Calculated properties

| Crystal | Space group | Functional | Result | experiment |
|---|---|---|---|---|
| BeBaGeO4 | Cm | HSE06 hybrid DFT | computed energy band gap 5.8 eV | - |
| CuLuPbS3 | Cmcm | r2SCAN+rVV10 | crystallographic density Dx 7.28 g/cm^3; decomposition energy (negative if stable) -20 meV per atom; E_coh 4.80 eV/atom | CuLuPbS3 (phase not stated): density = 7.124 g/cm³ (orthorhombic, calculated from X-ray cell) |
| CaRbSb | P4/nmm | DFT (PBE) | computed smallest direct gap 1.64 eV | - |
| ThS3O11 | C2 | DD-r2SCANH with spin-orbit coupling | computed energy band gap 9.3 eV | - |
| Tl3GeTe3 | R-3 | r2SCAN meta-GGA | heat of formation -0.3 eV/atom | - |
| NiY2KO5 | Pnma | r2SCAN+U | crystallographic density Dx 4.97 g/cm^3; decomposition energy (negative if stable) 46 meV per atom | - |
| ReVCl6 | P-1 | r2SCAN+U+rVV10 | magnetic moment 0.0 μB/atom | - |
| SnRhHfLi | F-43m | r2SCAN meta-GGA | computed energy band gap 1.5 eV | - |
| TlYC2N4 | P-3m1 | r2SCAN+rVV10 | cell volume per atom 16 A^3/atom | - |
| Be2ZnSe3 | Cmc2_1 | r2SCAN meta-GGA | magnetic moment 0.0 μB/atom | - |
| CrRb2O3 | Cmce | r2SCAN+U | cell volume per atom 19 A^3/atom | - |
| LiInW2O8 | C2/c | HSE06 hybrid DFT | computed energy band gap 4.7 eV | - |
| NiNaF3 | R3c | r2SCAN+U | crystallographic density Dx 3.97 g/cm^3; decomposition energy (negative if stable) 14 meV per atom | - |
| Fe2MnO2F4 | P4_2/mnm | r2SCAN+U | magnetic moment 0.0 μB/atom | - |
| AlCuMg | Cmcm | r2SCAN meta-GGA | crystallographic density Dx 4.09 g/cm^3; decomposition energy (negative if stable) -8 meV per atom; E_coh 3.28 eV/atom; density of states at the Fermi level 0.19 per eV per atom | - |
| BiSrNa | P-62m | HSE06 hybrid DFT | computed energy band gap 0.8 eV | - |